Simulation summary

compound	space group	case	theory	result	experimental value
monoclinic potassium pyrosulfate	C2	-	DFT-r2SCAN	net moment 0.00 μB per atom	-
triclinic C$_{3}$PO$_{2}$	P1	-	DFT-r2SCAN	energy of formation -0.92 eV per atom	-
cubic BaSrHfZrO$_{6}$	F$\bar{4}$3m	-	DFT-r2SCAN	energy of formation -3.60 eV per atom	-
monoclinic Rb$_{2}$CoMnS$_{4}$	C2	-	DFT-r2SCAN	volume 26.6 Å³ per atom	-
rhombohedral VWC$_{2}$	R$\bar{3}$m	-	DFT-r2SCAN	shear modulus 214 GPa; Young's modulus 533 GPa	-
half-Heusler ScAuSn	F-43m	-	DFT-PBE	density 8.67 g/cm³; cohesive energy 4.22 eV/atom	-
hexagonal sodium yttrium carbonate	P6$_{3}$/m	-	DFT-HSE06	calculated least direct gap 6.43 eV	-
cubic rhodium oxyhydroxide	P2$_{1}$3	-	r²SCAN+rVV10	volume 7.7 Å³ per atom	-
orthorhombic RuInGa	Fdd2	-	DFT-r2SCAN	density 9.71 g/cm³; energy above competing phases 156 meV/atom; cohesive energy 4.01 eV/atom	-
orthorhombic LiTaS$_{3}$	Pnma	no spin	DFT-r2SCAN	energy of formation -1.24 eV per atom	-
tetragonal CaPb$_{4}$Te$_{5}$	I4/mmm	-	r²SCAN+rVV10	net moment 0.00 μB per atom	-
orthorhombic MgIr$_{5}$B$_{4}$	Cmmm	-	DFT-r2SCAN	energy of formation -0.23 eV per atom	-
orthorhombic cesium tungstate	Pnma	-	DFT-HSE06	volume 24.5 Å³ per atom	-
trigonal ZnMn$_{4}$S$_{5}$	P3m1	-	r²SCAN+rVV10	largest atomic moment 4.10 μB; magnetisation 0.00 T; lead of parallel spins over the best other order -192 meV per magnetic atom	-
MoCrCo2B6	Amm2	-	DFT-PBE	volume 8.1 Å³ per atom	-
monoclinic copper pyroarsenate	C2/m	-	DFT-PBEsol	density 4.70 g/cm³	Cu2As2O7 (monoclinic): density = 4.67 g/cm³